Calculated properties

B on Ga's site next to Fe on Ga's site in wurtzite GaN [P63mc] (charge 0, spin 5/2, about C1 symmetry, nucleus: Fe with 4 N at 1.95 to 2.02 Å, part of the defect and with the most spin) was studied in HSE06 (remark: transition-metal guests' couplings missed their lab check; the orbital term is left out, and may be large), where its isotropic ⁵⁷Fe hyperfine coupling constant A_iso equals -15.3 MHz and its axial component T of the ⁵⁷Fe hyperfine tensor (A∥ = a_iso + 2T) equals -0.16 MHz.